[HISS] monoclinic hafnium oxide (P2_1/c), P at the O position, on the O site with 3 Hf neighbours at a mean 2.08 Å, net spin 1 μB at charge +2 and 0 μB at charge +1, in a metastable form at charge +1 (remark: it has rearranged away from the named sites; one charge is never the lowest (negative U); such values missed their lab check): vertical luminescence energy for conduction-band electron capture, initial defect charge +2 = 2.32 eV, vertical excitation energy from the defect level to the CBM, initial charge state +1 = 4.40 eV
[DD-r²SCAN] 4H-silicon carbide, vacancy–vacancy defect pair (V_{C}–V_{Si}), on the quasi-cubic site of C and the quasi-cubic site of Si, net spin 1 μB at charge -1 and 0 μB at charge -2, in a metastable form at charge -2 (remark: such values missed their lab check): vertical luminescence energy for conduction-band electron capture, initial defect charge -1 = 0.58 eV, vertical excitation energy from the defect level to the CBM, initial charge state -2 = 1.32 eV, vertical luminescence energy for valence-band hole capture, initial defect charge -2 = 2.18 eV, vertical valence-band-to-defect transition energy, initial charge -1 = 2.92 eV
[HSE06 hybrid DFT] alpha-quartz silica, Pd at the Si position, net spin 1 μB at charge -1 and 0 μB at charge -2, in a metastable form at charge -1 (remark: a lower state was found; such energies were too low in their lab check): vertical luminescence energy for conduction-band electron capture, initial defect charge -1 = 1.65 eV, vertical excitation energy from the defect level to the CBM, initial charge state -2 = 4.03 eV, vertical luminescence energy for valence-band hole capture, initial defect charge -2 = 3.79 eV, vertical valence-band-to-defect transition energy, initial charge -1 = 6.17 eV
[HSE06 hybrid DFT] diamond cubic silicon, Fe at an interstitial site, net spin 3 μB at charge +1 and 2 μB at charge 0 (remark: this level is far from its measurements; such energies were too low in their lab check): vertical luminescence energy for conduction-band electron capture, initial defect charge +1 = 0.30 eV, vertical excitation energy from the defect level to the CBM, initial charge state 0 = 0.50 eV, vertical luminescence energy for valence-band hole capture, initial defect charge 0 = 0.64 eV, vertical valence-band-to-defect transition energy, initial charge +1 = 0.85 eV
[HSE06 hybrid DFT] beta-silicon nitride (P6_3/m), Se at the N position, on the N site with 3 Si neighbours at a mean 1.73 Å, net spin 1 μB at charge +2 and 0 μB at charge +1, in a metastable form at charge +1 (remark: such energies were too low in their lab check): vertical luminescence energy for conduction-band electron capture, initial defect charge +2 = 4.60 eV, vertical valence-band-to-defect transition energy, initial charge +2 = 1.16 eV
[r2SCAN meta-GGA] beta-Ga2O3 (C2/m), Cu on Ga's site, on the Ga site with 6 O neighbours at a mean 2.00 Å, net spin 2 μB at charge 0 and 1 μB at charge -1 (remark: such energies were too low in their lab check): vertical luminescence energy for conduction-band electron capture, initial defect charge 0 = 0.34 eV, vertical excitation energy from the defect level to the CBM, initial charge state -1 = 2.05 eV
[r2SCAN meta-GGA] wurtzite gallium nitride (P6_3mc), Ca–vacancy defect pair (Ca_{Ga}–V_{N}), net spin 0 μB at charge +2 and 1 μB at charge +1 (remark: such energies were too low in their lab check): vertical luminescence energy for conduction-band electron capture, initial defect charge +2 = 1.19 eV, vertical valence-band-to-defect transition energy, initial charge +2 = 1.17 eV